Calculated properties

reaction Rh(acac)(CO)2* + O* → Rh(acac)(CO)* + CO2* on Rh(211), acac: acetylacetonate
functional: RPBE//rev-vdW-DF2
remark: the path may rise further; only an estimate, as no saddle converged
activation energy relative to the separately adsorbed reactants: 2.47 eV

low-density amorphous InGaZnO<sub>4</sub> (5.24 g/cm³), O atom (bonded to 2 In and 2 Ga; 3.58 Å from the defect) at interstitial H (charge -1; as a hydroxyl; nearest metals Ga at 2.4 Å, Zn at 2.8 Å, In at 2.9 Å, Ga at 3.0 Å and Ga at 3.2 Å)
functional: HSE06 on r²SCAN geometries
remark: such values missed their lab check; a learned potential made the glass; it may ionize in a larger cell; metals trap two of the electrons, and in HSE06 such forms are almost never as stable as charge +1; includes a lasting rearrangement of the glass
¹⁷O quadrupole coupling C_Q (eQV_zz/h): -1.94 MHz